{"compound": "SrSbO₂Br", "space_group": "P2₁/m", "method": "HSE", "average distance from Br to its 3 nearest neighbors [Å]": 3.149}